Computed values

Crystal; Space group; Case; Method; Result
Se₅S; No. 1; -; r2SCAN+rVV10; volume 26.6 A^3/atom
ScTa₂AlB₄(10-16) slab; No. 194; -; r²SCAN; vacuum work function 4.19 eV
Y₃Ta₇O₂₂; No. 150; ion: Cu, by: interstitial, directions: 1; HSE06 (on a learned potential's structures, which DFT didn't relax again where its forces were small, with any size correction from that potential's own relaxations, and in HSE06's lattice); lowest barrier to long-range interstitial Cu migration with the HSE06 hybrid functional 2.58 eV
CsBaTaO4; P4/nmm; -; HSE06; calculated band gap 3.57 eV
ZnGa(PO4)F2; Pna21; -; HSE06; "calculated minimum vertical gap between the valence and conduction bands 6.00 eV; bandgap calculated with spin–orbit coupling (SOC) 5.99 eV; volumetric mass density 4.69 g/cm³; energy above the lowest-energy combination of other phases 61 meV/atom"
Pd₁₃Si₂; No. 2; -; r²SCAN; "volumetric mass density 10.84 g/cm³; energy above the lowest-energy combination of other phases 33 meV/atom; atomization energy per atom 4.47 eV/atom; N(E_F) 0.53 per eV per atom"
W₂MnB₄(001) slab; No. 71; -; r²SCAN; vacuum work function 4.90 eV
KBa₇Sr₇Gd(O₂)₁₆; No. 1; -; r²SCAN; E_form -2.05 eV/atom
CsNa₂Th₄Mg₆P₆N₄F; No. 139; -; r²SCAN; "volumetric mass density 5.16 g/cm³; energy above the lowest-energy combination of other phases 0 meV/atom; atomization energy per atom 4.63 eV/atom"
Zn₁₁Fe₆Ti₆O₃₂; No. 146; -; r2SCAN+U; "shear modulus G 63 GPa; Young's modulus of elasticity 169 GPa"
HoNi₂B₂(010) slab; No. 15; no spin; r²SCAN; vacuum work function 3.80 eV
MgO; No. 140; -; r2SCAN0; net magnetization 0.00 Bohr magnetons per atom